Simulation summary

Calculations on ZrNa2Se3 [C2/m, No. 12] with r2SCAN yield a static permittivity of 20.
With HSE06, we obtain for zinc-blende InP [F-43m, No. 216] (+3.6% shear, axes [110] and [001]) a calculated smallest direct gap of 1.254 eV. Experiment gives unstrained InP (F-43m) a band gap of 1.35 eV (300 K).
Calculations on delta′-Ti2N (-2% equibiaxial strain in (100)) with GFN1-xTB (tight binding) yield a lowest optical phonon at the zone centre (negative if imaginary) of 196.4 cm⁻¹.
With LDA, we obtain for ordered Hf1.5Zr0.5S [P-3m1, No. 164] (remark: doubtful: it includes the strain energy of another functional's geometry) an energy of formation of -1.2 eV per atom.
With r2SCAN, we obtain for Ag2ScSb [P4/mmm, No. 123] an energy of formation of -0.4 eV per atom.
Calculations on ScAl3N4 [P3m1] (-0.5% biaxial strain in the (0001) plane) with r2SCAN yield a volume of 11 Å³ per atom.
Calculations on IrPtBaGe2 [I-4m2, No. 119] with HSE03+SOC yield a volume of 22 Å³ per atom.
Calculations on GaInAg2Se4 [I-4, No. 82] with HSE06 yield a density of 5.576 g/cm³, a mean distance to the nearest neighbour of 2.509 Å, a lattice constant a of 6.092 Å, a lattice constant c of 11.49 Å and a mean distance from the Ga site to its 4 nearest neighbours of 2.426 Å.
Calculations on ordered BeTe0.5Se0.5 [Cmmm, No. 65] with r2SCAN yield a mean electronic relative permittivity of 5.999 and a long-wavelength refractive index (mean over directions) of 2.449.
With HSE06, we obtain for ordered ScSe0.5S0.5 [P6_3/mmc, No. 194] a lowest optical phonon at the zone centre (negative if imaginary) of 104.5 cm⁻¹.
With DD-RSH-CAM, we obtain for Al2InN3 [P3m1, No. 156] (uniaxial strain ∥ [0001]: -1.5%) a calculated band gap of 2.8 eV.
With HSE06+D3(BJ), we obtain for Ag2TeCl6 [R-3, No. 148] a calculated smallest direct gap of 3.672 eV.